Computed values

Formula  Symmetry  System  Functional  Remark  Substitution energy [eV]
WTiSiC3  P3m1  N substituting for C (next to 1 Ti and 3 W), 1 in 12  DFT (LDA)  doubtful: it includes the strain energy of another functional's geometry  -2.81
VWCr2  P4/mmm  Mo substituting for W, 1 in 8  DFT-PBEsol  -  0.05
NbCo2  Fd-3m  Ru substituting for Nb, 1 in 8  DFT-HSE06  doubtful: it includes the strain energy of another functional's geometry  -10.63
SrH₄O₂Cl₂  C2/c  Se replacing Cl, 1 out of 8  DFT-r2SCAN  doubtful: it includes the strain energy of another functional's geometry  3.28
In₂AsSb  Pm  Sn replacing Sb (site 3 of 3), 1 out of 6  DFT (LDA)  doubtful: it includes the strain energy of another functional's geometry  0.73
Ag₃SiTe₄  I4̄2m  Al replacing Si, 1 out of 5  DFT-r2SCAN  -  -0.80
Al₃Cu₂NiIr₂  Cmm2  Pd replacing Ni, 1 out of 4  DFT-r2SCAN  -  -0.21
Sn₃Ge₄Se₂Te₅  Cm  Al replacing Sn (site 2 of 3), 1 out of 9  DFT-HSE06  doubtful: it includes the strain energy of another functional's geometry  0.16
Ti₃O₄  I4/mmm  N replacing O (4-fold site), 1 out of 20  r²SCAN+D3(BJ)-ATM  -  2.22
Zn₂HgCd₃S₆  P3m1  Al replacing Cd (site 1 of 3), 1 out of 12  DFT-r2SCAN  -  -0.02
Zn₂ScGe  P4/mmm  Si replacing Ge, 1 out of 8  DFT-PBEsol  -  0.10
CoPd3Si4  Pm  Au substituting for Co, 1 in 4  DFT (LDA)  doubtful: it includes the strain energy of another functional's geometry  1.59
Zn₃Cd₂MgS₆  P3m1  Cl replacing S (site 3 of 6), 1 out of 24  PET-OMat-S (machine-learned potential)  -  -0.17
Sn₄CuAuNi₂  P3̄m1  Bi replacing Sn (next to 3 Cu and 3 Ni), 1 out of 16  PET-MAD-S 1.6 (machine-learned potential)  -  0.33
TlHgKTe  F4̄3m  Bi replacing Te, 1 out of 8  DFT (LDA)  doubtful: it includes the strain energy of another functional's geometry  1.50
infinite-layer CuSrO₂  P4/mmm  F replacing O, 1 out of 16  SCAN+rVV10  doubtful: it includes the strain energy of another functional's geometry  -1.59
AlHfSr₂O₆  Fm3̄m  Zr replacing Sr, 1 out of 8  DFT-HSE06  -  -5.47
BeHg3Te4  I-42m  Au substituting for Hg (site 2 of 2), 1 in 12  PET-OMat-S (machine-learned potential)  -  0.31
Al₁₁Co  P3̄m1  Ga replacing Co, 1 out of 4  MACE-MPA-0 (machine-learned potential)  -  1.22
WTaS₄  Pmmn  Nb replacing Ta, 1 out of 4  TM  doubtful: it includes the strain energy of another functional's geometry  -0.07
Sn₃Si₅  P4̄m2  Al replacing Sn (site 2 of 2), 1 out of 12  optB88-vdW  doubtful: it includes the strain energy of another functional's geometry  -0.26
V₂O₃F₃  P1  Nb replacing vanadium (site 1 of 4), 1 out of 12  DFT-HSE06  -  -1.51
Pt₂IrLa₃  C2/m  Pd replacing Pt (site 2 of 2), 1 out of 12  DFT-HSE06  doubtful: it includes the strain energy of another functional's geometry  0.65
SnZnCu₂SSe₃  P1  Br replacing S, 1 out of 4  DFT-HSE06  doubtful: it includes the strain energy of another functional's geometry  0.96